Calculated properties

| Compound | Theory | Remark | Result |
|---|---|---|---|
| amorphous Al₀.₅₅Si₀.₄₅O₁.₀₈₉N₀.₄₂₄ | r2SCAN+rVV10 | a learned potential made the glass | gravimetric density 2.928 g/cc; tensile modulus 157 GPa; average cation coordination 4.22; average bond distance 1.767 angstrom; E_form -2.50 eV/atom |
| amorphous Ta₅₆Al₂₀Si₂₄ | r²SCAN | a learned potential made the glass | gravimetric density 11.37 g/cc; mean coordination number (MCN) 11.9; average bond distance 2.857 angstrom; E_form -0.208 eV/atom |
| amorphous 80SnO₂·20SiO₂ | r²SCAN | a learned potential made the glass | εs 12.3 |
| amorphous As₂₇Sb₆Te₅₀.₉S₁₆.₁ | HSE06 | a learned potential made the glass | computed bandgap without tail states 1.47 eV |
| amorphous Hf12Te88 oxide | r2SCAN with HSE06's shift | a learned potential made the glass | computed Eg (Tauc) 3.57 eV; index of refraction at 633 nm 2.175 |
| amorphous 30.7Al₂O₃·51HfO₂·18.3SiO₂ | r2SCAN with HSE06's shift | a learned potential made the glass | computed Eg (Tauc) 5.84 eV; index of refraction at 633 nm 1.854 |
| amorphous Si₅₈C₄₂ (2.506 g/cc) | r2SCAN with HSE06's shift | a learned potential made the glass; this method failed a lab check: refractive index | index of refraction at 633 nm 3.237 |
| amorphous Zr53Mg47 oxide | r2SCAN with HSE06's shift | a learned potential made the glass | computed Eg (Tauc) 5.40 eV; index of refraction at 633 nm 2.000 |